Simulation summary

crystal	symmetry	case	method	remark	result
hydrogenated amorphous silicon-carbon alloy (a-SiC:H) with 42 at.% H (model composition Si₄₀C₄₄H₆₀)	-	reaction Si-C + HBr → Si-Br + H-C of one molecule with one Si-C bond, at one 1.89 Å bond picked for a low product, with the attacked Si bonded to 4 C, and the leaving C to 1 H and 3 Si at angles of 84°, 113° and 116° to the bond	r2SCAN on r2SCAN+rVV10 geometries	not checked against measurements; the glass is a bond-switching model	energy of the pre-reaction complex relative to the gas-phase molecule and the bare glass 0.63 eV
amorphous-phase LaAlO₃	-	one Ar atom, at one cell's lowest site, centred 2.21 Å from the nearest atom of the undisturbed glass, closest contact Ar to O 2.76 Å	r2SCAN on r2SCAN+rVV10 geometries	not checked against measurements; a learned potential made the glass; bonds of the glass change	ΔE_sol (free gas → dissolved state, negative if exothermic) 1.40 eV
the reaction NiCp(NO)(g) + 5 NH3(g) → Ni(s) + 5 HCN(g) + 15/2 H2(g) + NO(g)	-	-	RPBE//rev-vdW-DF2	this method missed its lab check, putting depositions too far uphill	ΔE_elec of reaction 10.50 eV; ΔG at 200 °C with each gas at 1 bar 3.85 eV; ΔG at 300 °C with each gas at 1 bar 2.83 eV; ΔG at 400 °C with each gas at 1 bar 1.80 eV
amorphous In-Zn oxide (In:Zn = 5:1)	-	O atom (bonded to 2 In and 1 Zn at 1.92 to 2.09 Å), defect-free, quenched sample 6	LAK on r2SCAN geometries	such values missed their lab check; a learned potential made the glass	C_Q (e²qQ/h) of ¹⁷O 4.20 MHz
[Bi(NH₂OH)(OH)(H₂O)₆]²⁺ dissolved in water	-	distorted dodecahedral, singlet, ligand bound by 1 amine N, protonated at O on N; ligand, in any protonation state: hydroxylamine	B3LYP-D4/C-PCM with no outer waters	-	internuclear distance between the most positively charged H and the O bonded to it 0.972 Å; vibrational ZPE 523.2 kJ/mol; bismuth coordination number (CN) 8
diffusive transport of zinc along the Σ3[1-10](112) symmetric tilt GB in rhodium (fcc)	-	-	PBEsol	the same calculation in r2SCAN missed its lab check	energy difference between substitutional Zn and the most stable state of Zn there 0.00 eV; relative stability of the Zn_Rh–V_Rh pair (energy above the most stable Zn state there) 1.60 eV; relative stability of the Zn interstitial/interstitialcy (energy above the lowest-energy Zn state there) 2.04 eV
Hf₀.₂₅Zr₀.₇₅O₂ in the tetragonal P42/nmc structure with Sc replacing 6.25% of the cations, charge-balanced by vacancies on 1.56% of the O sites	-	stress-free, one quasi-random Zr23Hf7Sc2O63 cell	PBEsol	the same calculation in r2SCAN+rVV10 missed its lab check	energy relative to the polar orthorhombic Pca2_1 phase 19.0 meV per formula unit
InGaZnO₄	P2/m	indium monovacancy complexed with a magnesium atom occupying a zinc lattice site, with its cations ordered, on the In site with 6 O neighbours at a mean 2.19 Å, net spin 1 μB at charge 0 and 2 μB at charge -1, in a metastable form at charge 0	DD-r2SCAN + one-dimensional multiphonon theory with HSE06 coupling	the same atoms are lower as another defect; may be a broken-symmetry spin state; the pair isn't bound at some charges; from an extrapolated curve; near or past the s-wave limit, so it only shows fast capture; such values missed their lab check badly, and real capture can be far faster	hole trapping cross-section at 300 K, direct multiphonon mechanism, trap charge -1 before capture 7.1e-13 cm²
SiO₂(101) (α-cristobalite) with 4.9 F nm⁻²	-	ligand transfer F* + PCl3 → Cl* + PFCl2, which hands Cl to a top Si atom (originally bonded to 3 O and 1 F), 1.63 nm² cell	transition-state theory on r2SCAN+rVV10	this method missed its lab check on barriers	base-10 logarithm of the forward rate per unoccupied site in s⁻¹, from the gas at 1 Torr, 150 °C -21.4; base-10 logarithm of the forward rate per unoccupied site in s⁻¹, from the gas at 1 Torr, 250 °C -17.1; base-10 logarithm of the forward rate per unoccupied site in s⁻¹, from the gas at 1 Torr, 350 °C -14.1; log10 of the first-order rate constant in s⁻¹ for reaction of the adsorbed reactant at 150 °C -13.8; log10 of the first-order rate constant in s⁻¹ for reaction of the adsorbed reactant at 250 °C -8.9; log10 of the first-order rate constant in s⁻¹ for reaction of the adsorbed reactant at 350 °C -5.6
rutile GeO2	P42/mnm	Sc on Ge's site, net spin 1 μB at charge 0 and 0 μB at charge -1	HISS	such barriers missed their lab check, and real ones can be far lower	classical electron-capture energy barrier from the crossing of the configuration-coordinate curves, initial charge 0 1.18 eV
rock salt AlN with P on 8.33% of the anion sites	-	stress-free, Al48P4N44 cell	r2SCAN+rVV10	not checked against measurements	unit-cell parameter a 4.148 Å
amorphous In-Ga oxide (In:Ga = 1:2)	-	O atom (bonded to 1 In and 2 Ga; 3.09 Å from the defect) at an O vacancy (charge +2; the missing O was bonded to 1 In and 2 Ga; nearest metals Ga at 2.1 Å, In at 2.1 Å, Ga at 2.2 Å, Ga at 2.6 Å and Ga at 3.4 Å)	r²SCAN	such values missed their lab check; a learned potential made the glass	C_Q (e²qQ/h) of ¹⁷O 4.92 MHz; quadrupolar asymmetry parameter ηQ 0.59
amorphous Ga2O3	-	Ga atom (with a share of the trapped electrons; neighbours O at 1.90, 1.90 and 1.91 Å; nearest metal Ga at 2.41 Å; 1.65 Å from the defect) at an O vacancy holding one H (charge -1; as H on metal; the missing O was bonded to 3 Ga; nearest metals Ga at 1.7 Å, Ga at 1.7 Å, Ga at 2.0 Å, Ga at 3.3 Å and Ga at 3.3 Å)	HSE06 ΔSCF on r2SCAN geometries	not checked against measurements; a learned potential made the glass; metals trap two of the electrons; without the cell's charged background, about 0.2 eV higher per unit of positive charge	Ga 2p core-level binding energy shift relative to the Ga average in the defect-free film -1.09 eV
initially bare Co(0001), after adsorbing 14.3 H per nm²	-	reaction 1/2 H2(g) → H(surface), 0.63 nm² cell	rev-vdW-DF2//r2SCAN+rVV10	r2SCAN+rVV10 missed its lab check	mean reaction energy between zero coverage and this coverage -0.49 eV; mean ΔE_rxn from 9.5 nm⁻² up to this coverage -0.36 eV
threefold-coordinated Si with back bonds to one Ge, one O and one Si near the interface of HfO₂/SiO₂ on Si-strained Si₀.₅Ge₀.₅(001)	-	0.4 Å into the Si0.5Ge0.5 from interface 4, the lower (001) face of Si0.5Ge0.5 against SiO2, total charge 0, reaction: Si-H + H2O → Si-OH + H2	HSE06	one path at one site in one model; the products have a lower arrangement; not checked against measurements	energy of the final state with respect to the neutral passivated site alone and a free H₂O molecule -0.18 eV
amorphous multicomponent oxide with In, Ga and Zn cations in a mole ratio of 1:4:1	-	O atom (bonded to 3 Ga; 3.74 Å from the defect) at interstitial H (charge +1; as a hydroxyl; nearest metals Ga at 2.4 Å, Ga at 2.4 Å, Ga at 2.8 Å, Zn at 3.0 Å and Ga at 3.1 Å)	r²SCAN	not checked against measurements; a learned potential made the glass; without the cell's charged background, about 0.2 eV higher per unit of positive charge; with the core hole its sign may differ	ΔEB(O 1s, initial state) with respect to the pristine-film O average 0.64 eV; initial-state O 1s core-level shift (CLS) from the same atom's binding energy in the pristine structure 0.25 eV
MFM capacitor at V = 0 (film: Pca21 Hf₀.₅Zr₀.₅O₂ (001), both electrodes: W (110))	-	8 cation planes thick, ordered alloy, bcc W strained to fit the film, abrupt single-domain model, polarization counted from cubic fluorite, with Sr in place of all the outermost cations and 1 O removed for each outermost cation at its top interface	RPBE on r2SCAN+rVV10 geometries	not checked against measurements; such voltages were far off in lab checks, mostly with the wrong sign	Vbi at D = 0 (top electron barrier minus bottom) -0.12 V
a Si dangling bond (backed by three N) with added F near the interface of Si3N4 on the polar faces of GaN	-	5.1 Å into the amorphous Si3N4 from interface 2, the N face, (000-1), of GaN against Si3N4	HSE06	one site in one model; the site was built around H, so may be tight; a lower structure may be missing; not checked against measurements	ΔE(passivation) with F₂ molecules as the source or sink of atoms, for εF at midgap in GaN (negative values exothermic) -5.71 eV; passivation ΔE (exothermic negative) for reaction with HF giving off 1/2 H₂, Fermi level at gap center of GaN -2.80 eV
amorphous multicomponent oxide with In, Ga and Zn cations in a mole ratio of 5:1:6	-	Zn atom (bonded to 4 O; 2.80 Å from the defect) at interstitial H (charge +1; as a hydroxyl; nearest metals Zn at 2.5 Å, Zn at 2.5 Å, Zn at 2.5 Å, Zn at 2.6 Å and Zn at 2.8 Å)	LAK on r2SCAN geometries	such values missed their lab check; a learned potential made the glass; includes a lasting rearrangement of the glass	zinc-67 quadrupolar coupling C_Q 25.0 MHz
polar orthorhombic (Pca21) HfO2 with Lu on 6.25% of the cation sites and compensating vacancies on 1.56% of the O sites	-	(001) film at -2% biaxial strain, one quasi-random Hf30Lu2O63 cell, single domain, axis 1 the long one and 3 along the polarization as counted from fluorite	r2SCAN+rVV10	not checked against measurements	stiffness matrix element C11 458 GPa; stiffness matrix element C22 412 GPa; stiffness matrix element C33 433 GPa; stiffness matrix element C23 153 GPa; stiffness matrix element C13 147 GPa; stiffness matrix element C12 204 GPa
4H-SiC	-	interstitial fluorine complexed with a magnesium atom occupying a silicon lattice site, on the hexagonal site of Si, net spin 0 μB at charge -1 and 1 μB at charge -2, in a metastable form at charge -1	HSE06	a lower electronic state was found; one charge is never the lowest (negative U); from an extrapolated curve; such values missed their lab check	lattice relaxation energy in charge state -2, starting from the relaxed structure of charge state -1 6.05 eV
Cl_ad on the Se-terminated surface of free-standing monolayer MoSSe (Janus 2H)	-	-	dielectric-dependent range-separated hybrid r2SCAN	-	charge state with the lowest formation energy at midgap EF -1 e; upper limit of the stable charge-state range 1 e; lowest stable charge state -1 e
CH₃OH* → CH₃O* + H* step on the (0001) facet of Ru precovered with 2.9 TMM per nm²	-	1.02 nm² cell, tmm: trimethylenemethane	optB88-vdW//rev-vdW-DF2	the same calculation in rev-vdW-DF2 missed its lab check on clean surfaces' barriers	energy barrier for the surface reaction from the adsorbed initial state 0.97 eV; reverse reaction barrier with respect to separately adsorbed products 1.37 eV; TS energy vs. gas-phase reactant 0.63 eV
the reaction Si2H6* → 2 SiH3* on Si-terminated Mo3Si(110) precovered with 3.7 N(CH3)2 per nm²	-	1.35 nm² cell	rev-vdW-DF2	not checked against measurements; the layer rearranges into a higher form than its reference, and a lower one may exist; an adsorbate has partly split; an adsorbed state may be short-lived; the search may have missed a lower arrangement of the layer	energy change of the surface reaction, each species adsorbed on its own 0.12 eV